Ba2CuSi2O7 [P-42_1m, #113]
functional: r²SCAN
average second-order on-site IFC of Ba atoms: 103 N/m
average second-order on-site IFC of Cu atoms: 164 N/m
average second-order on-site IFC of Si atoms: 723 N/m
average second-order on-site IFC of O atoms: 275 N/m

ZnNiAl4O8 [R3m, #160]
functional: r2SCAN+U
average second-order on-site IFC of Zn atoms: 201 N/m
average second-order on-site IFC of Ni atoms: 222 N/m
average second-order on-site IFC of Al atoms: 332 N/m
average second-order on-site IFC of O atoms: 276 N/m